CuAsO3 (0001) (space group R-3), outermost layer a half-occupied layer of As, subsurface 3 O; r²SCAN; half the trace of the surface stress tensor (tensile positive) 0.4 N/m
Y3ONS2 (space group C2/m), self-localized electron; r²SCAN (remark: no self-trapped carrier was found); polaron binding energy 0.00 eV
CaP4O11 (10-1) (space group P2_1/c), outermost layer a half-occupied layer of O, subsurface a half-occupied layer of O and PO; r²SCAN; change in distance of the outermost O atoms from the slab midplane on relaxation 0.04 angstrom
MnCaC (space group P4/nmm); r2SCAN+rVV10; Mn–C nearest-neighbor distance 2.00 angstrom; Ca–C nearest-neighbor distance 2.82 angstrom